Calculated properties

TiAl3 (space group I4/mmm), I trapped at a vacancy of Ti, I next to 3 Ti and 9 Al, one Al atom moved from its own site to a site of Ti, including the vacancy's formation, I taken from HI with release of H2, removed Ti referred to the pure element / RPBE on rescaled r2SCAN geometries (remark: not checked against measurements) / dissolution energy neglecting zero-point vibrations 4.62 eV / dissolution energy with r2SCAN zero-point correction 4.64 eV
interstitial Co in amorphous WO3, defect charge +2, EF at mid-gap, mean over cells (lowest-energy site in each) / DD-PBE0 on r2SCAN geometries (remark: not checked against measurements; a learned potential made the glass; the glass settled further in some cells) / insertion energy relative to an isolated Co atom -7.82 eV
extra Ir atom in organosilicate low-k glass (SiCOH) with one methyl group bonded to each Si, defect charge +1, EF at mid-gap, mean over cells (lowest-energy site in each) / r2SCAN+rVV10 on r2SCAN geometries (remark: not checked against measurements; the glass is a bond-switching model) / solution energy referenced to bulk Ir 4.60 eV / insertion energy relative to an isolated Ir atom -2.97 eV
isolated W atom dissolved interstitially in a-C:H (H atomic fraction 36%), defect charge +1, EF at mid-gap, mean over cells (lowest-energy site in each) / PBEsol on r2SCAN geometries (remark: not checked against measurements; the glass is a bond-switching model; the glass settled further in some cells) / solution energy referenced to bulk W 3.95 eV / insertion energy relative to an isolated W atom -5.19 eV
Ta4N5 (space group I4/m, no. 87), Ru dopant on a Ta site (Ru_Ta), element-rich limits at μi = μi(pure element) or where a vacancy formation energy reaches zero, other compounds neglected / optB86b-vdW on r2SCAN geometries (remark: not checked against measurements) / heat of solution of bulk ruthenium at the Ta-rich limit 3.93 eV / heat of solution of bulk ruthenium at the N-rich limit 1.38 eV
TiSi2 (space group Cmcm, no. 63), Sb dopant on a Ti site (Sb_Ti), element-rich limits at μi = μi(pure element) or where a vacancy formation energy reaches zero, other compounds neglected / RPBE on r2SCAN geometries (remark: not checked against measurements) / heat of solution of bulk antimony at the Ti-rich limit 5.75 eV / heat of solution of bulk antimony at the Si-rich limit 4.38 eV
TaN (space group P-6m2, no. 187), In interstitial defect (In_i) / RPBE on r2SCAN geometries (remark: not checked against measurements; it pushes an atom of N off its site) / solution energy of In relative to bulk In 14.32 eV
amorphous MgSiO3, one He atom, at one cell's lowest site, centred 2.35 Å from the nearest atom of the undisturbed glass, closest contact He to Mg 2.35 Å / PBE0-D3(BJ) on r2SCAN+rVV10 geometries (remark: not checked against measurements; a learned potential made the glass) / E(host + dissolved gas) − E(host) − E(free gas) 0.03 eV
HfB2 (space group P6/mmm, no. 191), N interstitial defect (N_i), lowest-energy site, N coordinated by 2 B, relative to gas-phase N2 / r2SCAN+rVV10 on rescaled r2SCAN geometries (remark: not checked against measurements) / dissolution energy neglecting zero-point vibrations 3.61 eV / dissolution energy with r2SCAN zero-point correction 3.65 eV
an extra Rh atom in amorphous Y2Si2O7, charge +2, Fermi level at mid-gap, mean over cells' lowest sites / DD-PBE0 on r2SCAN geometries (remark: not checked against measurements; a learned potential made the glass) / insertion energy relative to an isolated Rh atom -2.57 eV
MoSi2 (space group I4/mmm), Sc on Si's site / PBEsol on r2SCAN geometries (remark: not checked against measurements; may not be converged with the cell's size) / defect formation energy of dissolved Sc, chemical potentials fixed by bulk Sc and bulk Si 1.32 eV
an extra Au atom in amorphous La2O3, charge 0, mean over cells' lowest sites / DD-PBE0 on r2SCAN geometries (remark: not checked against measurements; a learned potential made the glass; charge or spin leaves the guest in some cells; the glass settled further in some cells) / insertion energy relative to an isolated Au atom -0.63 eV
interstitial Ir in amorphous ZrO2, charge state 0, ground-state site in each structural model, averaged over models / r2SCAN+rVV10 on r2SCAN geometries (remark: not checked against measurements; a learned potential made the glass) / solution energy referenced to bulk Ir 3.23 eV / insertion energy relative to an isolated Ir atom -4.35 eV
an extra Zn atom in borophosphosilicate glass with three B and two P to 14 Si, charge +1, Fermi level at mid-gap, mean over cells' lowest sites / r2SCAN (remark: not checked against measurements; the glass is a bond-switching model) / solution energy referenced to bulk Zn 1.34 eV / insertion energy relative to an isolated Zn atom -0.14 eV
ZrB2 (space group P6/mmm, no. 191), Os dopant on a B site (Os_B), element-rich limits at μi = μi(pure element) or where a vacancy formation energy reaches zero, other compounds neglected / RPBE on r2SCAN geometries (remark: not checked against measurements; may not be converged with the cell's size) / heat of solution of bulk osmium at the Zr-rich limit 4.76 eV / heat of solution of bulk osmium at the B-rich limit 6.26 eV
ZrC (space group Fm-3m, no. 225), Li dopant on a Zr site (Li_Zr), element-rich limits at μi = μi(pure element) or where a vacancy formation energy reaches zero, other compounds neglected / optB86b-vdW on r2SCAN geometries (remark: not checked against measurements) / heat of solution of bulk lithium at the Zr-rich limit 5.34 eV / heat of solution of bulk lithium at the C-rich limit 4.15 eV